Calculated properties

| Compound | Symmetry | Functional | Result |
|---|---|---|---|
| SnGe3O8 | P2/m | PBE | Ge–neighbour distance averaged over the 6 closest atoms 1.931 angstrom |
| SnGe2SiO8 | Pm | PBEsol | Ge–neighbour distance averaged over the 6 closest atoms 1.903 angstrom |
| SnGeSc2Te5 | Cm | PBE | Ge–neighbour distance averaged over the 6 closest atoms 3.039 angstrom; Sn–neighbour distance averaged over the 6 closest atoms 3.115 angstrom |
| Ge3SiO8 | P2/m | PBE | Ge–neighbour distance averaged over the 6 closest atoms 1.907 angstrom |
| HfGe3O8 | P2/m | PBEsol | Ge–neighbour distance averaged over the 6 closest atoms 1.914 angstrom |
| TiGe3O8 | P2 | PBEsol | Ge–neighbour distance averaged over the 6 closest atoms 1.908 angstrom; Ti–neighbour distance averaged over the 6 closest atoms 1.957 angstrom |
| HfGeSi2O8 | C222 | PBEsol | Ge–neighbour distance averaged over the 6 closest atoms 1.903 angstrom |
| SnSi2GeO8 | Pmmm | PBEsol | Ge–neighbour distance averaged over the 6 closest atoms 1.882 angstrom |
| PbSn4GeTe6 | C2/m | r2SCAN | Ge–neighbour distance averaged over the 6 closest atoms 3.067 angstrom; Pb–neighbour distance averaged over the 6 closest atoms 3.220 angstrom |
| Sn2Hf4SiGeO16 | Pmmm | PBE | Ge–neighbour distance averaged over the 6 closest atoms 1.947 angstrom |